Calculated properties

| Compound | Theory | Remark | Result |
|---|---|---|---|
| hexagonal BaAg5(0001) deposited on hexagonal zirconium(0001) | r²SCAN+rVV10 | - | work of separation W_sep 2.62 J m-2; d_min (film–substrate) 2.77 Å; work function difference (BaAg5 minus Zr) -0.248 eV |
| CuPd(110) on SrF2(111) (fluorite structure) | r²SCAN+rVV10 | this method failed a lab check: a work of adhesion's change between two substrates | work of separation W_sep 0.570 J m-2; work of adhesion (limited to the metal's work of cohesion) 0.574 J m-2; contact angle θ 135 deg |
| Fm-3m BaO(100) on Fm-3m HgF2(100) | r²SCAN+rVV10 | - | work of separation W_sep 1.12 J m-2; d_min (film–substrate) 2.72 Å; potential step due to the interface dipole -3.81 eV |
| cubic ScPt3(100) deposited on cubic titanium nitride (100) | r²SCAN+rVV10 | - | work of separation W_sep 2.39 J m-2; d_min (film–substrate) 2.30 Å; work function difference (ScPt3 minus TiN) 2.47 eV |
| rhombohedral La2GeI2(0001) deposited on orthorhombic silver thiophosphate (010) | r²SCAN+rVV10 | - | work of separation W_sep 0.230 J m-2; d_min (film–substrate) 3.58 Å; potential step due to the interface dipole -0.149 eV |
| trigonal SrZn2As2(0001) deposited on hexagonal molybdenum diselenide (0001) | r²SCAN+rVV10 | - | work of separation W_sep 0.373 J m-2; d_min (film–substrate) 2.92 Å; potential step due to the interface dipole 0.109 eV |
| hexagonal ruthenium(10-10) deposited on cubic titanium carbide (100) | r²SCAN+rVV10 | - | work of separation W_sep 3.76 J m-2; d_min (film–substrate) 2.00 Å; work function difference (Ru minus TiC) 0.197 eV |
| cubic MgRh2O4(110) deposited on B3 aluminum antimonide (110) | r²SCAN+rVV10 | - | work of separation W_sep 2.80 J m-2; d_min (film–substrate) 1.80 Å; potential step due to the interface dipole -0.727 eV |
| hexagonal cadmium(0001) deposited on tetragonal Nb5Ge3(110) | r²SCAN+rVV10 | - | work of separation W_sep 2.18 J m-2; d_min (film–substrate) 2.84 Å; work function difference (Cd minus Nb5Ge3) -0.0148 eV |
| R-3m CuAlO2(01-12) on P-4m2 InGaSb2(100) [zincblende (110)] | r²SCAN+rVV10 | - | work of separation W_sep 0.401 J m-2; d_min (film–substrate) 2.39 Å; potential step due to the interface dipole -0.113 eV |
| Pnma Ru4Si3(010) on P63/mmc V2AlC(0001) | r²SCAN+rVV10 | - | work of separation W_sep 5.23 J m-2; d_min (film–substrate) 2.37 Å; work function difference (Ru4Si3 minus V2AlC) -0.0434 eV |
| Pm-3m HoRh(110) on P213 RuSi(110) | r²SCAN+rVV10 | this method failed a lab check: work of separation | work of separation W_sep 3.74 J m-2 |
| Fm-3m TaC(100) on Fm-3m YP(100) | r²SCAN+rVV10 | - | work of separation W_sep 1.11 J m-2; d_min (film–substrate) 2.62 Å; work function difference (TaC minus YP) -0.429 eV |
| TiAl3-type NbGa3(001) deposited on fcc copper(100) | r²SCAN+rVV10 | - | work of separation W_sep 2.85 J m-2; d_min (film–substrate) 2.34 Å; work function difference (NbGa3 minus Cu) -0.183 eV |
| hexagonal zirconium(10-11) deposited on monoclinic Ba2ZnO3(001), coincidence cell 3 | r²SCAN+rVV10 | this method failed a lab check: work of separation | work of separation W_sep 1.73 J m-2 |
| Fm-3m NdSe(100) on Fd-3m Fe3O4(100) | r²SCAN+rVV10 | - | work of separation W_sep 2.64 J m-2; d_min (film–substrate) 2.24 Å; work function difference (NdSe minus Fe3O4) -2.31 eV |
| Fm-3m Al(111) on P42/mnm MgF2(100) | r²SCAN+rVV10 | this method failed a lab check: work of separation | work of separation W_sep 0.218 J m-2 |
| Fm-3m ZrO2(110) on F-43m AlAs(110) | r²SCAN+rVV10 | - | work of separation W_sep 1.25 J m-2; d_min (film–substrate) 1.74 Å; potential step due to the interface dipole -2.50 eV |
| tetragonal Rb2HgO2(001) deposited on cubic SiGe(110) | r²SCAN+rVV10 | - | work of separation W_sep 0.269 J m-2; d_min (film–substrate) 3.51 Å; potential step due to the interface dipole -2.32 eV |
| M-fergusonite praseodymium niobate (110) deposited on monoclinic bismuth vanadate (110), coincidence cell 3 | r²SCAN+rVV10 | - | work of separation W_sep 1.16 J m-2; d_min (film–substrate) 2.19 Å; potential step due to the interface dipole -1.72 eV |
| sodium fluoride (001) (rock salt structure) covered by nickel(001) | r²SCAN+rVV10 | this method failed a lab check: a work of adhesion's change between two substrates | work of separation W_sep 0.460 J m-2; work of adhesion (limited to the metal's work of cohesion) 0.456 J m-2; contact angle θ 148 deg |
| orthorhombic Sr3P4(010) deposited on tetragonal barium tungstate (101), coincidence cell 2 | r²SCAN+rVV10 | - | work of separation W_sep 0.985 J m-2; d_min (film–substrate) 2.44 Å; potential step due to the interface dipole 0.734 eV |
| Im-3m Na(111) on P63/mmc AlTi4N3(0001) | r²SCAN+rVV10 | - | work of separation W_sep 1.48 J m-2; d_min (film–substrate) 2.94 Å; work function difference (Na minus AlTi4N3) -2.20 eV |
| Fm-3m LaSe(100) on Fm-3m LaP(100) | r²SCAN+rVV10 | this method failed a lab check: work of separation | work of separation W_sep 1.76 J m-2 |